When 3-hexyne adsorbed on bare Ru(0001) (molecularly adsorbed at 0.99 per nm²) is calculated with rev-vdW-DF2, the shortest C_ads–Ru_surf bond distance is 2.11 Å.